Computed values

* CdHgZn2S4 (P3m1): HSE06@PBE calculated min. direct gap 1.618 eV